Compound & Case & Theory & Remark & Result \\
\hline
a-GaZnO (Ga:Zn = 1:1) & Zn atom (neighbours O at 1.87, 1.95, 1.97 and 2.45 Å; nearest metal Zn at 2.74 Å; 2.5 Å from the defect) at an O vacancy (charge +2; the missing O was bonded to 4 Zn; nearest metals Zn at 2.3 Å, Zn at 2.5 Å, Zn at 2.7 Å, Zn at 2.7 Å and Ga at 3.3 Å) & HSE06 on r2SCAN geometries & such values missed their lab check; a learned potential made the glass & ⁶⁷Zn C_Q 46.3 MHz; asymmetry parameter η of the electric field gradient tensor 0.58 \\
a-GaZnO (Ga:Zn = 5:1) & Zn atom (bonded to 4 O at 1.94 to 2.11 Å), defect-free quenched configuration #4 & LAK on r2SCAN geometries & such values missed their lab check; a learned potential made the glass & ⁶⁷Zn C_Q 23.8 MHz \\
In-Ga-Zn oxide (amorphous, 2:1:3 metal atomic ratio) & Zn atom (bonded to 4 O; 2.55 Å from the defect) at interstitial H (charge -1; as a hydroxyl; nearest metals Zn at 2.5 Å, In at 2.5 Å, Zn at 2.5 Å, Zn at 2.6 Å and In at 2.7 Å) & LAK on r2SCAN geometries & such values missed their lab check; a learned potential made the glass; it may ionize in a larger cell; metals trap two of the electrons, and in HSE06 such forms are almost never as stable as charge +1 & ⁶⁷Zn C_Q 16.3 MHz \\
amorphous InGaZnO4 & Zn atom (neighbours O at 1.93, 1.94 and 1.94 Å; H at 1.66 Å; nearest metal Zn at 2.80 Å; 1.66 Å from the defect) at an O vacancy with one H 2.4 Å away (charge -1; as H on metal; the missing O was bonded to 3 In and 1 Ga; the metals nearest to the vacant site are Ga at 1.4 Å, In at 1.9 Å, In at 2.1 Å, In at 2.5 Å and Ga at 3.4 Å) & HSE06 on r2SCAN geometries & such values missed their lab check; a learned potential made the glass; it may ionize in a larger cell; metals trap two of the electrons, and in HSE06 such forms are almost never as stable as charge +1 & ⁶⁷Zn C_Q -12.9 MHz; asymmetry parameter η of the electric field gradient tensor 0.84 \\
In-Ga-Zn oxide (amorphous, 2:3:1 metal atomic ratio) & Zn atom (bonded to 4 O; 3.70 Å from the defect) at interstitial H (charge -1; as H on metal; nearest metals In at 1.8 Å, Zn at 1.9 Å, Ga at 2.3 Å, In at 2.6 Å and In at 3.5 Å) & r²SCAN & such values missed their lab check; a learned potential made the glass; usually not the lowest form at this charge; includes a lasting rearrangement of the glass & ⁶⁷Zn C_Q -13.8 MHz; asymmetry parameter η of the electric field gradient tensor 0.88 \\
a-GaZnO (Ga:Zn = 2:1) & Zn atom (bonded to 3 O and 1 H; to 4 O without the defect; 1.69 Å from the defect) at an O vacancy holding one H (charge +1; as H on metal; the missing O was bonded to 2 Ga and 1 Zn; nearest metals Zn at 1.7 Å, Ga at 1.8 Å, Ga at 3.1 Å, Ga at 3.3 Å and Ga at 3.3 Å) & LAK on r2SCAN geometries & such values missed their lab check; a learned potential made the glass; the sign means little, as η is near 1 & ⁶⁷Zn C_Q 12.0 MHz \\
a-GaZnO (Ga:Zn = 1:2) & Zn atom (bonded to 4 O; 3.89 Å from the defect) at an O vacancy (charge +2; the missing O was bonded to 1 Ga and 2 Zn; nearest metals Zn at 2.1 Å, Zn at 2.1 Å, Ga at 2.5 Å, Zn at 2.9 Å and Zn at 3.3 Å) & HSE06 on r2SCAN geometries & such values missed their lab check; a learned potential made the glass; includes a lasting rearrangement of the glass & ⁶⁷Zn C_Q -26.8 MHz \\
In-Ga-Zn oxide (amorphous, 3:2:1 metal atomic ratio) & Zn atom (bonded to 5 O; 3.73 Å from the defect) at an O vacancy (charge 0; the missing O was bonded to 2 In, 1 Ga and 1 Zn; nearest metals Ga at 1.5 Å, In at 2.1 Å, In at 2.6 Å, Zn at 2.9 Å and Zn at 3.0 Å) & r²SCAN & such values missed their lab check; a learned potential made the glass & ⁶⁷Zn C_Q 10.7 MHz; asymmetry parameter η of the electric field gradient tensor 0.24 \\
amorphous In-Zn oxide (In:Zn = 1:2) & Zn atom (bonded to 4 O; 3.46 Å from the defect) at interstitial H (charge -1; as a hydroxyl; nearest metals Zn at 2.2 Å, Zn at 2.5 Å, Zn at 2.6 Å, In at 2.8 Å and In at 2.9 Å) & HSE06 on r2SCAN geometries & such values missed their lab check; a learned potential made the glass; it may ionize in a larger cell; metals trap two of the electrons, and in HSE06 such forms are almost never as stable as charge +1 & ⁶⁷Zn C_Q -29.1 MHz \\
a-GaZnO (Ga:Zn = 1:5) & Zn atom (bonded to 4 O; 2.88 Å from the defect) at interstitial H (charge +1; as a hydroxyl; nearest metals Zn at 2.4 Å, Zn at 2.5 Å, Zn at 2.5 Å, Zn at 2.6 Å and Zn at 2.6 Å) & r²SCAN & such values missed their lab check; a learned potential made the glass & ⁶⁷Zn C_Q 14.8 MHz; asymmetry parameter η of the electric field gradient tensor 0.63 \\
In-Ga-Zn oxide (amorphous, 1:2:1 metal atomic ratio) & Zn atom (bonded to 4 O; 3.95 Å from the defect) at interstitial H (charge +1; as a hydroxyl; nearest metals Zn at 2.3 Å, In at 2.4 Å, Ga at 2.6 Å, In at 2.6 Å and Ga at 2.8 Å) & HSE06 on r2SCAN geometries & such values missed their lab check; a learned potential made the glass & ⁶⁷Zn C_Q 14.7 MHz \\
In-Ga-Zn oxide (amorphous, 1:1:4 metal atomic ratio) & Zn atom (bonded to 4 O; 3.61 Å from the defect) at interstitial H (charge -1; as a hydroxyl; nearest metals Zn at 2.4 Å, Ga at 2.6 Å, Zn at 2.6 Å, Ga at 2.7 Å and Zn at 2.8 Å) & HSE06 on r2SCAN geometries & such values missed their lab check; a learned potential made the glass; the structure isn't a minimum in HSE06; it may ionize in a larger cell; metals trap two of the electrons, and in HSE06 such forms are almost never as stable as charge +1; includes a lasting rearrangement of the glass & ⁶⁷Zn C_Q 39.7 MHz \\
a-InZnO (In:Zn = 1:5) & Zn atom (bonded to 4 O at 1.86 to 2.04 Å), defect-free quenched configuration #5 & LAK on r2SCAN geometries & such values missed their lab check; a learned potential made the glass & ⁶⁷Zn C_Q -26.3 MHz \\
a-InZnO (In:Zn = 1:1) & Zn atom (bonded to 4 O; 3.37 Å from the defect) at an O vacancy holding one H (charge +1; as H on metal; the missing O was bonded to 1 In and 2 Zn; nearest metals Zn at 1.7 Å, Zn at 1.9 Å, In at 2.2 Å, Zn at 3.3 Å and Zn at 3.5 Å) & LAK on r2SCAN geometries & such values missed their lab check; a learned potential made the glass & ⁶⁷Zn C_Q 25.5 MHz \\
In-Ga-Zn oxide (amorphous, 1:3:6 metal atomic ratio) & Zn atom (bonded to 4 O; 2.81 Å from the defect) at an O vacancy (charge +2; the missing O was bonded to 1 Ga and 3 Zn; nearest metals Zn at 1.7 Å, Ga at 2.3 Å, Ga at 2.6 Å, Zn at 2.8 Å and Zn at 2.8 Å) & r²SCAN & such values missed their lab check; a learned potential made the glass; includes a lasting rearrangement of the glass; the sign means little, as η is near 1 & ⁶⁷Zn C_Q 27.4 MHz; asymmetry parameter η of the electric field gradient tensor 0.98 \\
In-Ga-Zn oxide (amorphous, 1:4:1 metal atomic ratio) & Zn atom (bonded to 4 O at 1.88 to 2.11 Å), defect-free quenched configuration #8 & LAK on r2SCAN geometries & such values missed their lab check; a learned potential made the glass; the sign means little, as η is near 1 & ⁶⁷Zn C_Q 20.5 MHz \\